Compound & Space group & Case & Theory & Computed energy gap [eV] \\
\hline
monoclinic NbSn2S6 & C2/m & two-dimensional crystal, 2 layers & HISS & 0.00 \\